Computed values

| crystal | symmetry | case | method | result |
|---|---|---|---|---|
| SrHfPt | P4/nmm, No. 129 | (100)-oriented surface, t_film = 9.3 Å | DFT-r2SCAN | mean nearest-neighbor separation 2.813 Å; film thickness measured between the outermost atomic centers 7.273 Å; smallest interatomic separation 2.531 Å |
| SbSe2 | C2/m, No. 12 | two-dimensional structure, 1 ML | HSE06+D3 | mean nearest-neighbor separation 2.489 Å; z_max − z_min of the atomic positions 3.167 Å; lattice parameter along the a axis 4.061 Å; b lattice parameter 15.65 Å |